First-principles data

[rev-vdW-DF2] Mo2SeTe3 (P3m1, #156), point defect As_{Te} (site 3 of 3), doped with 16.7% arsenic: mean dopant-site bond length (CN = 3) = 2.508 angstrom, lattice volume change on a per-atom basis = -3.895 %
[GGA-PBE] GeSiC2 (R3m), Ga substituting for Si, 1 in 7 (remark: doubtful): mean dopant-site bond length (CN = 3) = 2.063 angstrom